First-principles data

According to r2SCAN, 193Ir Mössbauer spectroscopy of Mg8IrCu2 in C2/m, monoclinic has an isomeric shift of iridium referred to Ir metal of 0.64 mm/s. At the r2SCAN level, Zr3Pt4Sb4 in I-42m, tetragonal shows a ∂E_g/∂p of 25.4 meV/GPa, a calculated volume deformation potential of the band gap a_V of -3.13 eV, a calculated dE_g^dir/d ln V of -0.50 eV and a B of 123 GPa. At the r2SCAN level, Mg4RhAg2 in R-3m shows an optical reflectivity R at 450 nm of 64 %, an optical reflectivity R at 550 nm of 67 %, an optical reflectivity R at 633 nm of 68 % and an optical reflectivity R at 650 nm of 67 %. According to r2SCAN+rVV10, Cu2MnSiTe4 in I-42m, tetragonal has a conduction-band density-of-states effective mass of 1.4 m0, a N_c at room temperature of 4.3e+19 cm^-3, a separation between the lowest conduction band and the next one of the same spin of 0.45 eV, a hole effective mass m_h* of 0.76 m0, a m_h* (DOS) of 1.5 m0 and a valence-band effective DOS at room temperature of 4.4e+19 cm^-3. At the r2SCAN level, BaZnSiO4 in Cm, monoclinic shows an electron band mass of 0.45 m0. At the r2SCAN+rVV10 level, Al2SbAs in I-42d, tetragonal shows a B_0 of 66 GPa. At the r2SCAN level, Hf3VMn8 in Cm shows a (ρλ)_max (worst transport axis) of 35.9 ×10⁻¹⁶ Ω m² and a degree of spin polarization of the current of 20 %. At the r2SCAN level, Cs3PdH7 in P4/mbm, tetragonal shows an average Bader charge of Cs of 0.80 e, an average Bader charge of Pd of 0.20 e and an average Bader charge of H of -0.37 e. According to r2SCAN+rVV10, C4H4Br2O4 in P21/c has a 4p-projected electron count per Br site in the occupied bands of 5.0 and an occupied Br 4p band center relative to the valence band maximum of -1.38 eV. At the r2SCAN level, Hf2Ni2Rh4C in I4/mmm shows a 2p-projected electron count per C site in the occupied bands of 3.2 and an occupied C 2p band center relative to the Fermi level of -6.61 eV. At the r2SCAN level, NaV5S8 in Cm, monoclinic shows a magnetic polarization J of 0.093 T. At the r2SCAN+rVV10 level, CsCaPmBr6 in P-31c, trigonal shows an electron band mass of 8.30 m0. At the r2SCAN level, Sr2Ca6IrPd in Fm-3m, cubic shows a cell volume per atom of 37.1 Å3/atom. At the r2SCAN+U+rVV10 level, Rb2MnI5 in I4mm, tetragonal shows an enthalpy of formation of -1.11 eV atom⁻¹. At the r2SCAN level, Hf2ZrFeCu2Al3 in Amm2, orthorhombic shows a G of 65.6 GPa, a Young modulus of 169 GPa, a Poisson ratio of 0.29, a density ρ of 8.14 g/cm^3, a B of 133 GPa and a universal anisotropic index of 0.74. At the r2SCAN level, Ta3Ga2 in P4/mbm, tetragonal shows a V_zz(Ga) of -2.75 ×10²¹ V/m², a Ga quadrupolar asymmetry parameter η_Q of 0.12, a Ga quadrupolar coupling constant C_Q (absolute value) of 11.4 MHz and a maximum gallium nuclear quadrupole resonance (NQR) frequency of 5.70 MHz.